Computed values

When the N_O defect (6-fold site) in A-type scandium sesquioxide (x_N = 16.7%) is calculated with LDA (remark: doubtful: the moment doesn't fit the electron count, so bands are partly filled on this k-mesh), the M_tot per cell is 0.766 Bohr magnetons and the largest on-site spin moment is 0.381 Bohr magnetons.
We ran GGA-PBEsol on Sn2ZrTiO6 (P4mm) and found that its formation energy from the elements is -2.42 eV/atom.
We ran HSE06@PBE on rhombohedral ordered Ga0.5Al0.5N (No. 160) and found that its theoretical E_g (direct) is 4.028 eV.
We ran GGA-PBE on the (100) surface of VWMoSi6 (Fmm2) (9.0 Å film) and found that its vacuum work function is 4.31 eV.